{"formula": "amorphous In-Ga-Zn oxide (In:Ga:Zn = 5:1:3)", "case": "In atom (bonded to 6 O at 2.06 to 2.29 Å), defect-free, quenched sample 4", "xc": "HSE06 on r²SCAN geometries", "remark": "such values missed their lab check, which had only other elements; a learned potential made the glass; the sign means little, as η is near 1", "¹¹⁵In quadrupolar coupling constant C_Q [MHz]": -183}
{"formula": "amorphous InGaZnO4 of low density (5.24 g/cm³)", "case": "In atom (neighbours O at 2.12, 2.15, 2.16 and 2.25 Å; H at 1.86 Å; nearest metal Zn at 2.97 Å; 1.86 Å from the defect) at an O vacancy holding one H (charge +1; as H on metal; the missing O was bonded to 2 In and 1 Zn; nearest metals In at 2.0 Å, In at 2.1 Å, Zn at 2.2 Å, Zn at 3.1 Å and Ga at 3.2 Å)", "xc": "HSE06 on r²SCAN geometries", "remark": "such values missed their lab check, which had only other elements; a learned potential made the glass", "¹¹⁵In quadrupolar coupling constant C_Q [MHz]": 230, "EFG asymmetry parameter η": 0.18}
{"formula": "amorphous In-Ga-O with In:Ga = 3:1", "case": "In atom (bonded to 6 O; to 5 O without the defect; 3.67 Å from the defect) at interstitial H (charge -1; as H on metal; nearest metals In at 1.8 Å, In at 2.1 Å, In at 3.1 Å, In at 3.5 Å and In at 3.7 Å)", "xc": "r2SCAN meta-GGA", "remark": "such values missed their lab check, which had only other elements; a learned potential made the glass; usually not the lowest form at this charge", "¹¹⁵In quadrupolar coupling constant C_Q [MHz]": 125, "EFG asymmetry parameter η": 0.49}
{"formula": "a-In–Ga–Zn–O with cation ratio In:Ga:Zn = 2:1:1", "case": "In atom (bonded to 6 O; 3.95 Å from the defect) at an O vacancy holding two H (charge +2; as one H on metal and a hydroxyl; the missing O was bonded to 2 Ga and 1 Zn; nearest metals Ga at 1.8 Å, Ga at 1.9 Å, Zn at 2.1 Å, Ga at 2.5 Å and Ga at 3.7 Å)", "xc": "HSE06 on r²SCAN geometries", "remark": "such values missed their lab check, which had only other elements; a learned potential made the glass; the sign means little, as η is near 1", "¹¹⁵In quadrupolar coupling constant C_Q [MHz]": -193}
{"formula": "a-In–Ga–Zn–O with cation ratio In:Ga:Zn = 10:1:1", "case": "In atom (bonded to 5 O; to 6 O without the defect; 3.17 Å from the defect) at an O vacancy (charge +2; the missing O was bonded to 3 In; nearest metals In at 2.3 Å, In at 2.3 Å, In at 2.5 Å, In at 3.1 Å and In at 3.2 Å)", "xc": "HSE06 on r²SCAN geometries", "remark": "such values missed their lab check, which had only other elements; a learned potential made the glass", "¹¹⁵In quadrupolar coupling constant C_Q [MHz]": 194}
{"formula": "a-In–Ga–Zn–O with cation ratio In:Ga:Zn = 3:1:2", "case": "In atom (bonded to 6 O at 2.13 to 2.27 Å), defect-free quenched configuration #2", "xc": "HSE06 on r²SCAN geometries", "remark": "such values missed their lab check, which had only other elements; a learned potential made the glass", "¹¹⁵In quadrupolar coupling constant C_Q [MHz]": -149}
{"formula": "a-In–Ga–Zn–O with cation ratio In:Ga:Zn = 4:2:3", "case": "In atom (bonded to 5 O; 3.79 Å from the defect) at an O vacancy holding one H (charge +1; as H on metal; the missing O was bonded to 2 In and 2 Ga; nearest metals Ga at 1.8 Å, Ga at 2.1 Å, In at 2.5 Å, In at 2.5 Å and Zn at 3.2 Å)", "xc": "r2SCAN meta-GGA", "remark": "such values missed their lab check, which had only other elements; a learned potential made the glass", "¹¹⁵In quadrupolar coupling constant C_Q [MHz]": -153, "EFG asymmetry parameter η": 0.70}
{"formula": "am-In2O3", "case": "In atom (bonded to 6 O at 2.12 to 2.25 Å), defect-free quenched configuration #1", "xc": "r2SCAN meta-GGA", "remark": "such values missed their lab check, which had only other elements; a learned potential made the glass; the sign means little, as η is near 1", "¹¹⁵In quadrupolar coupling constant C_Q [MHz]": -127, "EFG asymmetry parameter η": 0.96}
{"formula": "amorphous In-Ga-Zn oxide (In:Ga:Zn = 2:1:2)", "case": "In atom (bonded to 4 O and 1 H; to 5 O without the defect; 1.95 Å from the defect) at an O vacancy holding one H (charge +1; as H on metal; the missing O was bonded to 3 In and 1 Zn; nearest metals Zn at 1.8 Å, In at 2.2 Å, In at 2.4 Å, In at 2.6 Å and In at 3.2 Å)", "xc": "HSE06 on r²SCAN geometries", "remark": "such values missed their lab check, which had only other elements; a learned potential made the glass", "¹¹⁵In quadrupolar coupling constant C_Q [MHz]": 284}